Task: estimate the r2SCAN with semicore states result for an O atom (bonded to 1 In, 1 Ga and 1 Zn at 1.83 to 2.09 Å) in amorphous InGaZnO4 of low density (5.53 g/cm³) (defect-free, quenched sample 1) (remark: such values missed their lab check; a learned potential made the glass).
Answer: ¹⁷O NMR quadrupolar coupling parameter C_Q 4.20 MHz